DFT results

With DFT-r2SCAN, we obtain for CaAu8Ga4 [I4/mmm] a colour CIELAB (L*) of 88, a colour CIELAB (a*) of 0.00, a colour CIELAB (b*) of 3 and a colour CIELAB (C*) of 3.

With DFT-r2SCAN, we obtain for Hf7TiO16 [P-1] a shear modulus of 97.0 GPa, a Young's modulus of 251 GPa, a Poisson ratio of 0.29, a density of 9.49 g/cm³, a hydrostatic bulk modulus of 192 GPa and a universal anisotropy index of 0.59.

Calculations on C4H18B10N2 [C2/c] with r2SCAN+rVV10 yield a mean electron effective mass of 12.00 m_e.

Calculations on Na4CeY3S8 [R-3m] with r2SCAN shifted to the HSE06 gap yield an onset of direct absorption at 1 per μm of 3.08 eV, a calculated onset above band gap of 0.29 eV, an onset of direct absorption at 10 per μm of 5.53 eV, a direct absorption at 589 nm of 0.00 per μm and an efficiency of an ideal solar cell 0.5 μm thick by direct absorption of 3.2 %.

With DFT-r2SCAN, we obtain for ScTiBe2Si2 [P-3m1] a states at the Fermi level of 0.38 per eV per atom.

Calculations on RuPtAg [P4/nmm] with DFT-r2SCAN yield a mean Bader basin volume (Ru) of 13.3 Å³, a mean Bader basin volume (Pt) of 16.8 Å³ and a mean Bader basin volume (Ag) of 15.6 Å³.

Calculations on TiNbN2 [P4/mmm] with DFT-r2SCAN yield a states at the Fermi level per eV per atom of its element (Ti 3d) of 0.79, a states at the Fermi level per eV per atom of its element (Nb 4d) of 0.65 and a states at the Fermi level per eV per atom of its element (N 2p) of 0.13.

Calculations on Co6CuGa5 [Immm] with DFT-r2SCAN yield an electrons per atom (filled shells, Co 3d) of 8.0, a band centre from the Fermi level (filled shells, Co 3d) of -1.82 eV, an electrons per atom (filled shells, Cu 3d) of 9.7, a band centre from the Fermi level (filled shells, Cu 3d) of -3.04 eV, an electrons per atom (filled shells, Ga 4s) of 1.1 and a band centre from the Fermi level (filled shells, Ga 4s) of -7.61 eV.

Calculations on C20H13ClS [P-1] with r2SCAN+rVV10 yield an elastic constant (C45) of 1.8 GPa, an elastic constant (C46) of 0.7 GPa and an elastic constant (C56) of -2.5 GPa.

With r2SCAN+rVV10, we obtain for C4H16Br6N2Sn [Pnnm] a field gradient Vzz (N) of -1.35 ×10²¹ V/m², a field gradient's asymmetry (N) of 0.99, a quadrupole coupling size (N) of 0.669 MHz, a highest NQR line (N) of 0.668 MHz, a field gradient Vzz (Sn) of -0.24 ×10²¹ V/m² and a field gradient's asymmetry (Sn) of 0.35.

Calculations on C18H16N4Pt [C2/c] with r2SCAN+rVV10 yield a formation energy of 0.01 eV/atom.

Calculations on Ba3SrAu2 [C2/m] with r2SCAN+rVV10 yield a resistivity times mean free path along worst axis of 39.1 ×10⁻¹⁶ Ω m² and a spin polarisation of current of 2 %.

Calculations on K3CeY2S6 [C2/m] with r2SCAN+rVV10 yield an other spins edge below the valence band top of 1.99 eV and an other spins edge above the conduction band bottom of 0.06 eV.

Calculations on Co2Fe3Sn(PO4)6 [P1] with r2SCAN+U yield a field gradient Vzz (Sn) of 1.57 ×10²¹ V/m² and a field gradient's asymmetry (Sn) of 0.67.

With r2SCAN+rVV10, we obtain for MnNb2Te6 [C2/m] a mean Bader basin volume (Mn) of 12.2 Å³, a mean Bader basin volume (Nb) of 15.6 Å³ and a mean Bader basin volume (Te) of 32.8 Å³.

With DFT-r2SCAN, we obtain for Pd2PtCu3 [Cmmm] a nearest neighbours (Pd–Cu) of 2.61 Å and a nearest neighbours (Pt–Cu) of 2.61 Å.